compound  symmetry  theory  mean nearest-neighbour (NN) distance of niobium for a coordination number of 10 [Å]
NbWMo2Ge4Si4  P1  GGA-PBE  2.709
ordered Ta<sub>0.5</sub>Nb<sub>0.5</sub>WSi<sub>4</sub>  P-1  r²SCAN  2.664